Simulation summary

Sn2Pt3NiLa4 (Cm, no. 8), under biaxial strain of -1% in the (010) plane by r2SCAN+rVV10 → density of states within about 0.2 eV of the Fermi level 0.677 states/eV per atom
MgGaB4 (Immm) by MS2 → density of states within about 0.2 eV of the Fermi level 0.144 states/eV per atom
PtUGe (P-62m, no. 189) by r²SCAN → density of states within about 0.2 eV of the Fermi level 0.883 states/eV per atom, spin polarisation near the Fermi level 64.82 %, largest spin moment on one atom 2.448 μB
Pt7Ru2 (P-31m, no. 162) by GGA-PBEsol → density of states within about 0.2 eV of the Fermi level 1.460 states/eV per atom, shear modulus (Hill average) 107.4 GPa, Young's modulus (Hill average) 287.9 GPa, elastic constant C11 447.2 GPa, elastic constant C12 243.1 GPa, elastic constant C13 209.9 GPa
Nb3WAl2C2 (P3m1) by vdW-DF-cx → density of states within about 0.2 eV of the Fermi level 0.375 states/eV per atom
B2 MnPd (Pm-3m), -2.4% biaxial strain in the (001) plane by PBEsol+SOC (remark: not the ground state) → density of states within about 0.2 eV of the Fermi level 0.529 states/eV per atom, largest spin moment on one atom 3.887 μB, largest orbital moment on one atom, in size 0.031 μB [experiment: unstrained MnPd (CuAuI type, P4/mmm): ordered moment = 4.4 μB (for Mn, 298 K, neutron diffraction)]
VS (Pnma), -2.4% biaxial strain in the (010) plane, other dimensions held by DFT-LDA → density of states within about 0.2 eV of the Fermi level 0.876 states/eV per atom
GaRh3 (I4/mmm, no. 139) by GGA-PBEsol → density of states within about 0.2 eV of the Fermi level 0.822 states/eV per atom, mean Fermi velocity 2.249 10⁵ m/s
BaSrMg2Si2 (P4mm), -1.2% uniaxial strain along [100] by SCAN → density of states within about 0.2 eV of the Fermi level 0.068 states/eV per atom
CuRh5Ni4 (P4/mmm, no. 123) by HSE (remark: doubtful: a missing or small moment may come from starting with too little spin, or none) → density of states within about 0.2 eV of the Fermi level 0.886 states/eV per atom
HfNb2MoAs4 (Pmm2), on the lattice of TaNb2MoAs4 by r²SCAN (remark: doubtful: the average over energy may be far from the value at the Fermi level itself, and can even change the other way) → density of states within about 0.2 eV of the Fermi level 0.245 states/eV per atom
Sc3O (R-3c, no. 167) by GGA-PBEsol → density of states within about 0.2 eV of the Fermi level 1.092 states/eV per atom
Ni6CrSb (P4/mmm, no. 123) by GGA-PBEsol → density of states within about 0.2 eV of the Fermi level 1.010 states/eV per atom, spin polarisation near the Fermi level 51.75 %, largest spin moment on one atom 1.948 μB
FeRhCaAsP (Imm2, no. 44), +1.5% shear deformation between [010] and [001] by GGA-PBEsol (remark: doubtful: it relaxed to a cell whose proportions differ from the given one's by over 8%) → density of states within about 0.2 eV of the Fermi level 0.486 states/eV per atom, energy relative to the unstrained cell 0.681 meV/atom, shear stress 0.942 GPa
LaAgZn2Si (Imm2) by GGA-PBEsol → density of states within about 0.2 eV of the Fermi level 0.369 states/eV per atom
Ga2In (I4/mmm, no. 139) by r2SCAN+SOC → density of states within about 0.2 eV of the Fermi level 0.354 states/eV per atom, mean Fermi velocity 12.19 10⁵ m/s
Ni2AgIn4 (R-3m) by optB88-vdW → density of states within about 0.2 eV of the Fermi level 0.467 states/eV per atom
Pb3PdBa (I4mm, no. 107) by vdW-DF-C09 (remark: doubtful) → density of states within about 0.2 eV of the Fermi level 0.368 states/eV per atom
InPd2Ta (P4/mmm, no. 123), in the ZrPd2In lattice by AM05 → density of states within about 0.2 eV of the Fermi level 0.810 states/eV per atom, mean Fermi velocity 2.940 10⁵ m/s
ZrNi2In5 (I4/mmm), +1.5% biaxial strain in the (001) plane by DFT-LDA → density of states within about 0.2 eV of the Fermi level 0.380 states/eV per atom
Cu2PbAs2 (I-42d) by DFT-LDA → density of states within about 0.2 eV of the Fermi level 0.343 states/eV per atom
CoSbTe (Pmn2_1, no. 31), in the IrSbTe lattice by HSE → density of states within about 0.2 eV of the Fermi level 0.045 states/eV per atom
CuPdV3 (I4mm, no. 107), under biaxial strain of -1.5% in the (001) plane by vdW-DF2 → density of states within about 0.2 eV of the Fermi level 0.937 states/eV per atom
SmNiO3 (Pm-3m), started as P4/mmm by GGA-PBEsol → density of states within about 0.2 eV of the Fermi level 1.386 states/eV per atom, spin polarisation near the Fermi level 87.04 %, largest spin moment on one atom 5.100 μB
GaFe (Pm-3m, no. 221) by GGA-PBEsol → density of states within about 0.2 eV of the Fermi level 1.147 states/eV per atom, mean Fermi velocity 2.778 10⁵ m/s, spin polarisation near the Fermi level -73.73 %, shear modulus (Hill average) 91.81 GPa, Young's modulus (Hill average) 238.9 GPa, elastic constant C11 267.1 GPa
RhOsLa2Si4 (Amm2, no. 38), uniaxial [100] strain of +2%, laterally clamped by GGA-PBEsol → density of states within about 0.2 eV of the Fermi level 0.461 states/eV per atom, energy relative to the unstrained cell 5.140 meV/atom, uniaxial stress, positive in tension 4.324 GPa
Fe7ScZr (Cm, no. 8) by GGA-PBEsol → density of states within about 0.2 eV of the Fermi level 0.848 states/eV per atom, spin polarisation near the Fermi level -8.50 %, largest spin moment on one atom 2.163 μB
Ge6SiC (P3m1, no. 156) by rSCAN → density of states within about 0.2 eV of the Fermi level 0.059 states/eV per atom
GaInCu2Pd4 (I4/mmm, no. 139) by rev-vdW-DF2 → density of states within about 0.2 eV of the Fermi level 0.211 states/eV per atom
L21 SnCuNi2, uniaxial [110] strain of +3%, laterally clamped by SOGGA11 → density of states within about 0.2 eV of the Fermi level 0.673 states/eV per atom, mean Fermi velocity 5.136 10⁵ m/s, energy relative to the unstrained cell 6.564 meV/atom, uniaxial stress, positive in tension 5.581 GPa
Pt5W (P4/mmm, no. 123), at a pressure of 8 GPa by OFR2 → density of states within about 0.2 eV of the Fermi level 1.141 states/eV per atom
Fe4MnV5 (P4/mmm, no. 123) by GGA-PBEsol → density of states within about 0.2 eV of the Fermi level 1.204 states/eV per atom, spin polarisation near the Fermi level 55.72 %, largest spin moment on one atom 0.940 μB, magnetocrystalline anisotropy (positive for an easy axis) 0.000 meV/atom, magnetocrystalline anisotropy per volume (positive for an easy axis) 0.003 MJ/m³, orbital moment of the most magnetic element 0.013 μB